Simulation summary

[r2SCAN] WNa₂S₄ [Fd3̄m, #227], (111) surface plane: E_surf = 0.29 J/m^2
[r2SCAN] V2Fe4ZnSi [P4/mmm], (103) surface: E_surf = 2.45 J/m^2